Calculated properties

CaTa2O6 [P-31m]
functional: r2SCAN
computed bandgap: 4.8 eV
measured: CaTa2O6 (phase not stated): band gap 4.0 eV

tetragonal thulium oxyiodide (TmOI) [P4/nmm, no. 129]
functional: HSE06
remark: 4f levels left out
computed direct band gap: 4.65 eV

HgZn2Te3 [Imm2], wavelength: 670, thickness: 2500, diameter: 30, bias: 5, gap: HSE06, bands: semilocal
functional: HSE06, with r2SCAN's spin-orbit correction
computed band gap energy E_g of the photodiode material: 1.04 eV

hexagonal ScHfAl [P6₃/mmc, no. 194]
functional: r2SCAN
modulus of elasticity in shear: 56 GPa
Young's modulus E: 140 GPa